First-principles data

Task: estimate the HSE06 hybrid DFT result for a (110)-oriented surface of Fe5Pt2Pd2Ni (space group P4mm) (d_slab = 3.7 Å) (remark: doubtful: it includes the strain energy of another functional's geometry).
Answer: surface energy 1.83 J/m²

Q: What does r2SCAN meta-GGA give for a (100)-oriented surface of Al5P4Sb (space group I-4) (d_slab = 8.8 Å)?
A: The surface energy is 1.65 J/m².

Q: What does DFT (PBEsol) give for a (10-11)-oriented surface of BaZn2Bi2 (space group P-3m1) (d_slab = 10.8 Å)?
A: The surface energy is 0.27 J/m².

Q: What does DFT (PBEsol) give for the (100) surface of Ga4Al2AsSb5 (space group C2) (6.4 Å film)?
A: The surface energy is 0.64 J/m².

Q: What does HSE06 hybrid DFT give for a (110)-oriented surface of Sc5PtAu4 (space group P4/mmm) (d_slab = 9.4 Å) (remark: doubtful: it includes the strain energy of another functional's geometry)?
A: The surface energy is 1.22 J/m².

Task: estimate the HSE06 hybrid DFT result for a (110)-oriented surface of Zr4AuIn3 (space group P4/mmm) (d_slab = 6.6 Å) (remark: doubtful: it includes the strain energy of another functional's geometry).
Answer: surface energy 1.44 J/m²

Q: What does HSE06 hybrid DFT give for a (001)-oriented surface of Au8InSn2 (space group C2/m) (d_slab = 19.3 Å) (remark: doubtful: it includes the strain energy of another functional's geometry)?
A: The surface energy is 0.55 J/m².

Task: estimate the DFT (PBEsol) result for a (11-20)-oriented surface of In3GaN4 (space group R-3m) (d_slab = 6.4 Å).
Answer: surface energy 1.47 J/m²